DFT results

Calculations on the (1 2 0) face of KSbS$_{2}$ in P2$_{1}$/c with r2SCAN+rVV10 yield a surface energy per unit area of 0.31 J/m2.

With DFT (r2SCAN), we obtain for the (2 1 1) face of GdV$_{2}$O$_{4}$ in I4$_{1}$/amd a surface energy per unit area of 1.43 J/m2.

Calculations on the (0 0 1) face of CaTi$_{2}$O$_{4}$ in Cmcm with r2SCAN+rVV10 yield a surface energy per unit area of 1.70 J/m2.

With DFT (r2SCAN), we obtain for the (1 1 6) face of Sr$_{2}$Pd$_{4}$As$_{3}$ in I-4m2 a surface energy per unit area of 0.90 J/m2.

Calculations on the (010) surface of Mg2Pd2Ga in C2/c with DFT (r2SCAN) yield a surface energy per unit area of 1.15 J/m2.

With DFT (r2SCAN), we obtain for the (1 0 1) face of AcRh$_{2}$Sn$_{2}$ in P4/nmm a surface energy per unit area of 1.15 J/m2.

With r2SCAN+U, we obtain for the (1 1 1) face of Pr$_{2}$NiTiO$_{6}$ in P2$_{1}$/c a surface energy per unit area of 1.31 J/m2.

Calculations on the (1 1 0) face of HfCu in P4/nmm with r2SCAN+rVV10 yield a surface energy per unit area of 2.15 J/m2.

Calculations on the (100) surface of Li4Ti2O5 in Cmmm with DFT (r2SCAN) yield a surface energy per unit area of 0.85 J/m2.

Calculations on the (2 1 1) face of CsCl-type RuSi with DFT (r2SCAN) yield a surface energy per unit area of 1.99 J/m2.

With DFT (r2SCAN), we obtain for the (105) surface of Th3Si2S in Immm a surface energy per unit area of 1.11 J/m2.

With DFT (r2SCAN), we obtain for the (10-14) surface of Li4TaNb3O12 in R3 a surface energy per unit area of 0.93 J/m2.

With DFT (r2SCAN), we obtain for the (120) surface of GdAlO3 perovskite in Pnma a surface energy per unit area of 1.73 J/m2.

Calculations on the (1 0 2) face of Ta$_{4}$MoMn in P4/mmm (ISPIN = 1) with DFT (r2SCAN) yield a surface energy per unit area of 2.98 J/m2.

Calculations on the (20-1) surface of ZnSiAsP in Cc with r2SCAN+rVV10 yield a surface energy per unit area of 1.02 J/m2.

With DFT (r2SCAN), we obtain for the (20-21) face of Zr$_{3}$GaC$_{2}$ in P6$_{3}$/mmc a surface energy per unit area of 2.01 J/m2.

Calculations on the (1 0 0) face of Sc$_{11}$Ru$_{4}$ in Fm-3m with DFT (r2SCAN) yield a surface energy per unit area of 1.56 J/m2.

Calculations on the (3 3 1) face of Cs$_{2}$KMoF$_{6}$ in Fm-3m with r2SCAN+U (remark: may be polar) yield a surface energy per unit area of 0.45 J/m2.

With DFT (r2SCAN), we obtain for the (210) surface of rutile SnO2 in P42/mnm a surface energy per unit area of 1.61 J/m2.

With r2SCAN+rVV10, we obtain for the (1 1 6) face of Ni$_{5}$Cu$_{2}$Sb in I4/mmm (ISPIN = 1) a surface energy per unit area of 2.14 J/m2.

Calculations on the (10-14) face of LuZrN$_{2}$ in R-3m with DFT (r2SCAN) yield a surface energy per unit area of 1.46 J/m2.

Calculations on the (0 0 1) face of Ga$_{11}$S$_{16}$ in P-4m2 with DFT (r2SCAN) yield a surface energy per unit area of 0.24 J/m2.

With DFT (r2SCAN), we obtain for the (1 1 0) face of Ti$_{6}$IrAu in Pm-3 a surface energy per unit area of 2.17 J/m2.

With DFT (r2SCAN), we obtain for the (2 1 0) face of beta′-AgCd a surface energy per unit area of 0.93 J/m2.

With DFT (r2SCAN), we obtain for the (30-31) face of D019 Mn$_{3}$Ga a surface energy per unit area of 1.46 J/m2.

With DFT (r2SCAN), we obtain for the (1 1 -2) face of BaErAgS$_{3}$ in C2/m a surface energy per unit area of 0.57 J/m2.

With DFT (r2SCAN), we obtain for the (001) surface of MgZnSiTe4 in I-4 a surface energy per unit area of 0.38 J/m2.

With DFT (r2SCAN), we obtain for the (114) surface of W5Ge3 in I4/mcm a surface energy per unit area of 1.15 J/m2.

Calculations on the (1 1 0) face of PdTeCl$_{2}$ in P-1 with r2SCAN+rVV10 yield a surface energy per unit area of 0.26 J/m2.

Calculations on the (103) surface of YWC2 in Pnma with DFT (r2SCAN) yield a surface energy per unit area of 1.98 J/m2.

Calculations on the (1 0 0) face of ZrNiIr in Imma (ISPIN = 1) with DFT (r2SCAN) yield a surface energy per unit area of 2.31 J/m2.

Calculations on the (1 1 -1) face of Zn$_{2}$Ge$_{2}$AsP$_{3}$ in C2 with DFT (r2SCAN) yield a surface energy per unit area of 0.83 J/m2.